Task: estimate the vdW-DF-cx result for H substituting for O (next to 1 Fe and 1 Hf) in PbFe2HfO6 [Amm2] (5.56% H) (remark: not the ground state).
Answer: total magnetization of the cell 29 Bohr magnetons and maximum site-projected spin moment 3.947 Bohr magnetons

Task: estimate the PBEsol result for a neutral hydrogen interstitial defect in TiMnO4 [Cccm] (supercell size: 36 atoms).
Answer: total magnetization of the cell 18.92 Bohr magnetons and maximum site-projected spin moment 2.759 Bohr magnetons

Q: What does PBEsol give for a substitutional platinum impurity at the copper site in CsCu3O2 [P-3m1] (Pt doping level: 11.1%) (remark: doubtful: the moment doesn't fit the electron count, so bands are partly filled on this k-mesh)?
A: The total magnetization of the cell is 0.587 Bohr magnetons and the maximum site-projected spin moment is 0.158 Bohr magnetons.

Q: What does PBEsol give for a neutral aluminum vacancy (site 3 of 3) in InAl3P3As [Pmm2] (supercell size: 32 atoms) (remark: doubtful)?
A: The total magnetization of the cell is 0.922 Bohr magnetons.

Q: What does HSE06 give for a neutral Ta-on-Fe antisite in TaFe4In [F-43m] (24-atom cell)?
A: The total magnetization of the cell is 31.53 Bohr magnetons and the maximum site-projected spin moment is 2.679 Bohr magnetons.

Task: estimate the HSE06 result for a substitutional gallium impurity at the iron site in Cu3FeS4 [I-42m] (1 in every 4 substituted).
Answer: total magnetization of the cell 7 Bohr magnetons and maximum site-projected spin moment 3.704 Bohr magnetons

Task: estimate the PBEsol result for a substitutional tellurium impurity at the bromine site in Ba2CN2Br2 [C2/m] (1 in every 8 substituted).
Answer: total magnetization of the cell 1 Bohr magnetons and maximum site-projected spin moment 0.572 Bohr magnetons

Q: What does PBEsol+SOC give for neutral tantalum on the indium site in InTaO4 [I4_1md] (supercell size: 24 atoms) (remark: doubtful: the moment doesn't fit the electron count, so bands are partly filled on this k-mesh)?
A: The total magnetization of the cell is 1.036 Bohr magnetons, the maximum site-projected spin moment is 0.398 Bohr magnetons and the magnitude of the largest atomic orbital magnetic moment is 0.121 Bohr magnetons.

Q: What does r2SCAN give for a neutral W-on-Te antisite in a sheet of WSTe (48-atom cell)?
A: The total magnetization of the cell is 2 Bohr magnetons and the maximum site-projected spin moment is 1.147 Bohr magnetons.

Q: What does r²SCAN+rVV10 give for a neutral As vacancy (next to 2 Al and 2 Ga) in Ga5AlN4As2 [Cm] (36-atom cell) (remark: doubtful)?
A: The total magnetization of the cell is 0.333 Bohr magnetons and the maximum site-projected spin moment is 0.020 Bohr magnetons.

Task: estimate the r2SCAN result for a neutral selenium self-interstitial in Cu6MnWSe8 [P-4m2] (supercell size: 32 atoms).
Answer: total magnetization of the cell 6 Bohr magnetons and maximum site-projected spin moment 3.856 Bohr magnetons

Task: estimate the PBEsol result for a neutral fluorine self-interstitial in GdSF [P4/nmm] (supercell size: 24 atoms).
Answer: total magnetization of the cell 55.07 Bohr magnetons and maximum site-projected spin moment 6.801 Bohr magnetons

Q: What does PBEsol give for Au substituting for Al in rhombohedral BiAlO3 [R3c] (1 in 8)?
A: The total magnetization of the cell is 2 Bohr magnetons and the maximum site-projected spin moment is 0.850 Bohr magnetons.

Q: What does r²SCAN+rVV10 give for a substitutional iron impurity at the tin site (next to 6 Te) in ZrSnS2Te2 [P3m1] (1 in every 8 substituted) (remark: doubtful)?
A: The total magnetization of the cell is 3.064 Bohr magnetons.

Q: What does HLE17 give for a neutral P vacancy in BPSe4 [I-4] (30-atom cell)?
A: The total magnetization of the cell is 0.996 Bohr magnetons and the maximum site-projected spin moment is 0.130 Bohr magnetons.

Task: estimate the r2SCAN result for a substitutional antimony impurity at the zinc site (site 1 of 2) in CdZn2S3 [R3m] (1 in every 8 substituted).
Answer: total magnetization of the cell 0.999 Bohr magnetons and maximum site-projected spin moment 0.335 Bohr magnetons

Task: estimate the HSE06 result for Pd substituting for Ni (site 2 of 2) in MgNi2AsO6 [R3] (1 in 8).
Answer: total magnetization of the cell 12 Bohr magnetons and maximum site-projected spin moment 1.709 Bohr magnetons

Q: What does LDA give for a neutral strontium vacancy in SrGa2O4 [I-42d] (supercell size: 28 atoms)?
A: The total magnetization of the cell is 1.999 Bohr magnetons and the maximum site-projected spin moment is 0.159 Bohr magnetons.

Q: What does r²SCAN+rVV10 give for a neutral Sc vacancy (site 1 of 5) in Sc7AlN8 [P2/m] (32-atom cell) (remark: doubtful: the moment doesn't fit the electron count, so bands are partly filled on this k-mesh)?
A: The total magnetization of the cell is 1.339 Bohr magnetons and the maximum site-projected spin moment is 0.289 Bohr magnetons.

Q: What does LDA give for Au substituting for Mg (site 2 of 2) in Mg2ZnWO6 [R3] (1 in 8)?
A: The total magnetization of the cell is 1 Bohr magnetons and the maximum site-projected spin moment is 0.450 Bohr magnetons.

Q: What does PBEsol+U give for a neutral fluorine interstitial defect in CoPbO6At [P312] (supercell size: 27 atoms)?
A: The total magnetization of the cell is 0.995 Bohr magnetons and the maximum site-projected spin moment is 0.151 Bohr magnetons.

Q: What does AK13 give for a substitutional tungsten impurity at the hafnium site in tetragonal HfO2 (1 in every 16 substituted)?
A: The total magnetization of the cell is 1.999 Bohr magnetons and the maximum site-projected spin moment is 1.763 Bohr magnetons.

Task: estimate the MGGAC result for a substitutional iron impurity at the zinc site in KLiZnO2 [C2/m] (1 in every 6 substituted).
Answer: total magnetization of the cell 3.997 Bohr magnetons and maximum site-projected spin moment 3.530 Bohr magnetons

Task: estimate the r²SCAN+rVV10 result for a substitutional copper impurity at the lead site in PbZrO3 [Imma] (1 in every 8 substituted) (remark: doubtful: the cell isn't fully relaxed).
Answer: total magnetization of the cell 0.852 Bohr magnetons and maximum site-projected spin moment 0.569 Bohr magnetons